Computed values

AlCuPt<sub>2</sub> [P4/mmm] | OFR2 | enthalpy of formation -0.7 eV atom⁻¹